Computed values

formula & case & functional & remark & result \\
\hline
gaseous La(OH)2 & name: dihydroxolanthanum & binary-encounter-Bethe (BEB) theory on G0W0 levels//ωB97X-D3(BJ) & not checked against measurements & electron-impact ionisation rate coefficient for Maxwellian electrons at kT = 2 eV 3.7e-15 m³/s; electron-impact ionisation rate coefficient for Maxwellian electrons at kT = 3 eV 1.2e-14 m³/s; electron-impact ionisation rate coefficient for Maxwellian electrons at kT = 5 eV 3.8e-14 m³/s; electron-impact ionisation rate coefficient for Maxwellian electrons at kT = 10 eV 1.2e-13 m³/s \\
clean (110) surface of tungsten & Si atom (bonded to N and 3 C) of intact adsorbed SiMe3(NEt2), coverage 0.88 × 10¹⁴ cm⁻² & PBEsol ΔSCF on r2SCAN+rVV10 geometries & not checked against measurements; the hole is probably overscreened in this small cell & core-level Si 2p3/2 binding-energy shift (relative to Si bonded to N and 3 C in gaseous SiMe3(NEt2), after adding the adsorbate-free surface's work function) 0.33 eV \\
NHNH_ad → 2 NH_ad on Pt(111) & - & RPBE//rev-vdW-DF2 & - & transition-state energy relative to the adsorbed reactant 1.55 eV; apparent activation barrier, referenced to the gas-phase reactant 0.92 eV \\
monoclinic (P21/c) ZrO2 with Sc on 12.5% of the cation sites and Mo on 6.25% of the cation sites & stress-free, one quasi-random Zr26Sc4Mo2O64 cell & r2SCAN+rVV10 & not checked against measurements & calculated band-gap energy (counting any defect levels) 2.09 eV \\
the aqueous cleavage of the Si-O bond of Si(OH)2-O in the ring Si(OH)2O(SiH2O)4 (a cluster model of SiO2) by F⁻ with NH4⁺ & 3 further explicit waters, etchant at 1 mol/L, its parts already together, associative path & PBE0-D3(BJ)/SMD//B3LYP-D4 & this method missed its lab check & activation free energy at 25 °C (largest rise from the reactants or any earlier minimum) 58.5 kJ mol⁻¹; log10 of the per-bond transition state theory rate in s⁻¹ at 25 °C with 1 M preformed etchant complex 2.6 \\
the reaction N(CH3)2* → CH3NCH2* + H* on Ni/Si-terminated NiSi(010) (axes b < a < c) & - & harmonic transition-state theory on r2SCAN+rVV10//rev-vdW-DF2 & the same calculation in rev-vdW-DF2 missed its lab check on barriers; the barrier may be too low, as DFT didn't follow the whole path & lg(k$_{fwd}$/s⁻¹) at 200 °C 7.0; lg(k$_{fwd}$/s⁻¹) at 300 °C 8.1; lg(k$_{fwd}$/s⁻¹) at 400 °C 8.8; base-10 logarithm of the per-site reverse rate constant in s⁻¹ at 300 °C and unit coverages 1.5 \\
H/Si(110) (H-capped everywhere but the reacting site) & loss peak (mostly the Si-H stretch of SiH bonded to three Si) in the infrared difference spectrum (after less before, reacting groups only, field normal to the surface, 20 cm-1 line width) of the step GeCl4(g) → GeCl3* + Cl* (at two bonded surface atoms (bare Si and bare Si)), 1.3 nm² per periodic cell & r2SCAN+rVV10 & not checked against measurements; the product may have lower forms & IR intensity loss per cell (equivalent single line of the same peak height) 29 km/mol \\
perovskite cell of 8 CaTiO$_{3}$ units with 6 of its calcium atoms replaced by lead & single quasirandom configuration, fully relaxed at zero pressure & r2SCAN+rVV10 & not checked against measurements; functionals give different forms of the perovskite cell & excess energy over a mechanical mixture of 0.25 perovskite CaTiO$_{3}$ and 0.75 perovskite PbTiO$_{3}$ 66.0 meV per formula unit \\